{"compound": "HfO2(-111) (monoclinic, hydroxylated, 2.3 terminal OH nm⁻² + 2.3 bridging OH nm⁻²)", "system": "surface O atom (bonded to 3 Hf, and to Ta of the adsorbate; 1.2 Å below the adsorbate-free surface's top heavy atom) beside intact adsorbed TaF5, coverage 0.76 per nm²", "method": "r²SCAN on r²SCAN+rVV10 geometries", "remark": "partly dissociated, with a bond stretched by over 18%; a bond of the surface opens", "net Bader charge of the oxygen atom in the ground state [e]": -1.31, "Bader charge on core-ionised O, counting the hole's positive charge [e]": -0.81}
{"compound": "tantalum diboride", "space_group": "P6/mmm, #191", "system": "Si diffusion via vacancies, on Ta's site, paired with a vacancy of Ta", "method": "RPBE on r²SCAN geometries", "remark": "not checked against measurements; the host rearranges differently round the pair and the lone vacancy", "solute–vacancy binding energy (positive = attractive) [eV]": 0.57}
{"compound": "Ta2AlC", "space_group": "P63/mmc, #194", "system": "K at the Al position (K_Al)", "method": "optB86b-vdW on r²SCAN geometries", "remark": "not checked against measurements", "K impurity formation energy, referenced to bulk K and bulk Al [eV]": 5.44}
{"compound": "Zn on Si's site near the interface of amorphous SiO2 on amorphous InGaZnO4", "system": "5.7 Å into the amorphous SiO2 from interface 2, at a site bonded to 4 O", "method": "HSE06", "remark": "one site in one model; a metastable level; involves a charge at which the stack's own anions bond to each other; this method missed its lab check", "thermodynamic transition level ε(0/-1) relative to the valence band maximum of amorphous InGaZnO4 [eV]": 2.05, "E_CBM(a-InGaZnO4) − ε(0/-1) [eV]": 0.57, "thermodynamic transition level ε(0/-1) relative to the valence band maximum of amorphous SiO2 [eV]": 2.84, "E_CBM(a-SiO2) − ε(0/-1) [eV]": 4.64}
{"compound": "C", "space_group": "Fd-3m", "system": "Mg on C's site next to interstitial H, in its lowest form at each charge", "method": "DD-r²SCAN", "remark": "the spin is unsure", "lowest principal value of the defect elastic dipole, q = +1, Fermi energy at the valence-band maximum (expansion positive) [eV]": 32.7, "elastic dipole tensor, middle principal component, q = +1, EF at VBM, positive if the defect expands the lattice [eV]": 41.1, "maximum principal elastic dipole, charge +1, EF − E_VBM = 0 (positive for expansion) [eV]": 41.1}
{"compound": "a parallel bilayer of CdI2-type ZnCl2 on GaS with its upper layer shifted 5/6 of the cell's long diagonal from AbbA AbC stacking", "system": "sites lettered from the bottom, anions in capitals, strained to a common lattice, AbbA BcA is at 1/3", "method": "r²SCAN+rVV10", "remark": "not checked against measurements", "ΔE relative to the AbbA BcA configuration [meV per unit cell]": 33.62, "distance from the top atomic plane of the lower layer to the bottom atomic plane of the upper layer [Å]": 3.485, "potential step (top vacuum minus bottom vacuum) [mV]": 44.2}
{"compound": "amorphous gallium-zinc oxide (5:1 Ga:Zn)", "system": "Ga atom (neighbours O at 1.84, 1.84 and 1.87 Å; H at 1.55 Å; nearest metal Ga at 2.78 Å; 1.55 Å from the defect) at an O vacancy holding two H (charge 0; as two H on metals; the missing O was bonded to 3 Ga; nearest metals Ga at 1.7 Å, Ga at 1.9 Å, Ga at 2.3 Å, Ga at 3.3 Å and Ga at 3.4 Å)", "method": "HSE06 ΔSCF on r²SCAN geometries", "remark": "not checked against measurements; a learned potential made the glass", "ΔEB(Ga 2p) with respect to the pristine-film Ga average [eV]": -0.11}
{"compound": "wurtzite GaN with Mg on 8.33% of the cation sites and Zr on 8.33% of the cation sites", "system": "(0001) film at +2% biaxial strain, one quasi-random Ga40Mg4Zr4N48 cell, uniform polarization reversal through the layered hexagonal structure", "method": "LDA", "remark": "not checked against measurements", "polarisation switching barrier [meV per formula unit]": 334.6, "relative energy of the reversed state (initial state = 0, dopants not redistributed) [meV per formula unit]": 1.2, "half the switched polarization along c [μC/cm2]": 119.0}